First-principles data

According to DFT (r2SCAN), La2TeO6 (P321) has a distance to the next valence band of 0.00 eV.
According to r²SCAN+rVV10, CsTiCl5 (Imm2) has a distance to the next valence band of 0.07 eV.
At the r²SCAN+rVV10 level, Rb3HClF (P2_1/m) shows a distance to the next valence band of 0.00 eV.
At the DFT (r2SCAN) level, RaCaGe (P4/nmm) shows a distance to the next valence band of 0.00 eV.
At the r²SCAN+rVV10 level, P2TeS6 (R3) shows a distance to the next valence band of 0.77 eV.
According to r²SCAN+rVV10, Na3Nd2HoSe6 (C2/m) has a distance to the next valence band of 0.00 eV.
According to r²SCAN+rVV10, CsNaSiS3 (P-1) has a distance to the next valence band of 0.02 eV.
According to r²SCAN+rVV10, Rb3VTeSe3 (R3m) has a distance to the next valence band of 0.03 eV.